According to RPBE on rescaled r2SCAN geometries, a $\mathrm{F_{i}}$ center in cubic V [Im-3m] (P_HF = P_H$_2$ = 1 bar, solid solution only, compounds not considered) (remark: not checked against measurements; run without spin, though r2SCAN would give the crystal moments) has a log10 of the solubility in F atoms per host atom (100 °C) of -18.6, a log10 of the solubility in F atoms per host atom (400 °C) of -12.2 and a log10 of the solubility in F atoms per host atom (800 °C) of -9.1.

At the optB88-vdW//rev-vdW-DF2 level, the reaction MoO2(acac)2(g) + 7 CH3OH(g) → Mo(s) + 13/2 CO2(g) + 21/2 CH4(g) (acac: acetylacetonate) (remark: this method missed its lab check, putting depositions too far uphill) shows an electronic reaction energy of -5.52 eV, a reaction free energy with each gas at 1 bar (200 °C) of -11.54 eV, a reaction free energy with each gas at 1 bar (300 °C) of -12.63 eV and a reaction free energy with each gas at 1 bar (400 °C) of -13.70 eV.

According to harmonic transition-state theory on r2SCAN+rVV10//rev-vdW-DF2, the reaction AlH(CH3)2* → AlH(CH3)* + CH3* on Al-terminated θ-CuAl2(001) precovered with 3.8 (Cp) per nm² (supercell area of 1.83 nm²) (remark: the same calculation in rev-vdW-DF2 missed its lab check on clean surfaces' barriers; the barrier may be far too high, as the path may not begin at the reactant's lowest pose; the saddle has no imaginary mode on a rigid slab; the surface itself rearranges; the layer rearranges into a higher form than its reference, and a lower one may exist; the search may have missed a lower arrangement of the layer) has a log10 of the reaction probability per collision from the gas (300 °C, if the layer doesn't block it) of -10.6.

At the PBEsol ΔSCF on r2SCAN+rVV10 geometries level, an N atom (in C8H24N4Ta; bonded to 2 C and Ta, and to W of the surface; one of 3 alike) of the adsorbed product of the step Ta(NMe2)5 → Ta(NMe2)4* + NMe2* on clean W(110) (adsorption density 0.88 nm⁻²) (remark: not checked against measurements; the product may have lower forms) shows a core-level N 1s binding-energy shift (relative to N bonded to 2 C and Ta in gaseous Ta(NMe2)5, a mean over 5 such atoms, after adding the adsorbate-free surface's work function) of 1.22 eV.